crystal; space group; case; method; remark; result
BaPd2Al5; #71; neutral interstitial H, 32-atom cell; HSE06; -; density of states N(E) averaged over approximately E_F ± 0.4 eV 0.259 states/eV per atom
Pd5CuAs; #123; neutral Pd-on-Cu antisite defect, 28-atom cell; r²SCAN; -; density of states N(E) averaged over approximately E_F ± 0.4 eV 0.567 states/eV per atom
Mg5Rh2Pt; Pbam; -; r²SCAN; -; density of states N(E) averaged over approximately E_F ± 0.4 eV 0.378 states/eV per atom
HfTi7Zn4N4; #164; middle pair; PBEsol; -; "density of states N(E) averaged over approximately E_F ± 0.4 eV 0.526 states/eV per atom; defect–defect interaction energy (negative if attractive) -0.022 eV"
ZrGaSe; #129; -; r2SCAN+SOC; -; density of states N(E) averaged over approximately E_F ± 0.4 eV 0.465 states/eV per atom
Zr2PdCu3In2; #115; neutral Zr-on-In antisite defect, 32-atom cell; PBEsol; -; density of states N(E) averaged over approximately E_F ± 0.4 eV 0.413 states/eV per atom
Sr3Ag2Zn2P4; #164; Sb-for-P substitution (3-fold site), 1 in 12; vdW-DF2; doubtful; density of states N(E) averaged over approximately E_F ± 0.4 eV 0.107 states/eV per atom
hcp ruthenium; -; neutral lattice vacancy, 36-atom cell; PBEsol; -; density of states N(E) averaged over approximately E_F ± 0.4 eV 0.834 states/eV per atom